Calculated properties

Calculations on TiTaCSn [P3m1] with GGA-PBEsol yield an enthalpy of formation of 0.60 eV atom⁻¹.
With revTPSS, we obtain for K₂TiMoO₆ [P4/mmm] (remark: doubtful: it includes the strain energy of another functional's geometry) an enthalpy of formation of -2.22 eV atom⁻¹.
With PBE+D3(BJ), we obtain for FeNbS4 [P-6m2] an enthalpy of formation of -0.77 eV atom⁻¹.
Calculations on Li₂CaSi [Pm-3m] with GGA-PBE yield an enthalpy of formation of -0.07 eV atom⁻¹.
Calculations on LaSc₂S₄I [P4/mmm] with GGA-PBE yield an enthalpy of formation of -1.84 eV atom⁻¹.
With SevenNet-0 (machine-learned potential), we obtain for NaCu₃O₂ [R-3m] an enthalpy of formation of -0.68 eV atom⁻¹.
Calculations on InGaAsBi [R3m] with GGA-PBE yield an enthalpy of formation of -0.11 eV atom⁻¹.
Calculations on TaWMo2N2 [P21/m] with SevenNet-0 (machine-learned potential) yield an enthalpy of formation of -0.50 eV atom⁻¹.
With PET-MAD-S 1.6 (machine-learned potential), we obtain for Rb₄SnS₄ [P-43m] an enthalpy of formation of -1.18 eV atom⁻¹.
With r²SCAN, we obtain for CaCH₂O₃Cl [C2/m] (remark: doubtful: it includes the strain energy of another functional's geometry) an enthalpy of formation of -1.82 eV atom⁻¹.
With DFT-LDA, we obtain for ordered ZnSe₀.₅Te₀.₅ [P3m1] an enthalpy of formation of -0.52 eV atom⁻¹.
With PBE+D3, we obtain for Cd₂AsBr [R3m] (remark: doubtful: it includes the strain energy of another functional's geometry) an enthalpy of formation of -0.37 eV atom⁻¹.